Computed values

formula, space group, system, functional, result
(010) Tl2HfSe3 surface, P2_1/m, 5.9 Å thick film, hybrid DFT (HSE06), average nearest-neighbor distance ⟨dNN⟩ 2.662 Å; slab thickness between the outermost nuclei 7.286 Å; shortest interatomic distance 2.424 Å
(001) TlCO2H surface, Pnna, 8.7 Å thick film, DFT (r2SCAN), ionisation energy 6.44 eV
(11-20) BaSrMgPd surface, R3m, 4.6 Å thick film, DFT (r2SCAN), average nearest-neighbor distance ⟨dNN⟩ 2.855 Å; slab thickness between the outermost nuclei 3.450 Å; shortest interatomic distance 2.641 Å
CuSn2, Fm-3m, -, DFT (r2SCAN), ΔEf 0.10 eV/atom
OsSi, Pm-3m, "Cu substituting for Os, 1 in 16", r2SCAN+SOC, substitution energy E_sub 2.02 eV
Ba4SrCaO6, C2/m, -, MACE-MPA-0 (machine-learned potential), K0 70 GPa
ordered Sn0.5Si3Ge2.5C, R3m, "Pb on the Si site (Pb_Si) (site 5 of 6), 1 out of 18", hybrid DFT (HSE06), "near-Fermi-level density of states (DOS, window half-width ≈ 0.4 eV) 0.038 states/eV per atom"
Zr3Pd5, P4/mmm, "(110) surface, 4.9 Å film", DFT (PBEsol), vacuum work function 4.09 eV